formula	system	theory	remark	result
single-layer α-In2Se3-structured AlInTe3 with atomic planes Te/Al/Te/In/Te from the bottom up	energy zero: polar form, fourfold metal down, structure: AbCaB, sixfold metals, middle anion centred, lattice of the polar form	r2SCAN meta-GGA	not checked against measurements	energy relative to the polar form 397.59 meV per 5-atom cell
amorphous In-Zn oxide (In:Zn = 5:1)	O atom (neighbours Zn at 1.90 Å (which has 4 O), In at 2.14 Å (5 O), In at 2.17 Å (6 O), In at 2.48 Å (7 O); 3.91 Å from the defect) at an O vacancy holding one H (charge -1; as H on metal; the missing O was bonded to 3 In; nearest metals In at 1.9 Å, In at 2.0 Å, In at 3.4 Å, In at 3.5 Å and Zn at 3.5 Å)	r²SCAN ΔSCF	not checked against measurements; a learned potential made the glass; it may ionize in a larger cell; metals trap two of the electrons, and in HSE06 such forms are almost never as stable as charge +1; without the cell's charged background, about 0.2 eV higher per unit of positive charge	O 1s core-level binding energy shift relative to the O average in the defect-free film -0.83 eV